Simulation summary

Task: estimate the RPBE//r²SCAN+rVV10 result for the reaction Hf* + 4 F* + SiH4(g) → Hf vacancy + HfHF3(g) + SiH3F(g) at a top Hf atom (originally bonded to 6 F) on amorphous-phase HfOF2 (1.39 nm² cell) (remark: r2SCAN+rVV10 missed its lab check on which materials etch; one site of one small amorphous model).
Answer: overall ΔE per removed atom 1.78 eV